Simulation summary

DFT-PBEsol predicts that Ti₂Ge₅C₇ (R3m) has an elastic constant C13 of 84.01 GPa, an elastic constant C33 of 353.9 GPa, an elastic constant C44 of 57.39 GPa, a Voigt-Reuss-Hill Poisson ratio ν_VRH of 0.278, an isotropic aggregate VP of 7.541 km/s and a speed of sound (shear waves, polycrystal) of 4.181 km/s.
HISS gives Cu₂AuIn (P4/mmm) an elastic constant C13 of 107.3 GPa, an elastic constant C33 of 131.1 GPa, an elastic constant C44 of 73.18 GPa, a Voigt-Reuss-Hill Poisson ratio ν_VRH of 0.342, an isotropic aggregate VP of 3.853 km/s and a speed of sound (shear waves, polycrystal) of 1.891 km/s.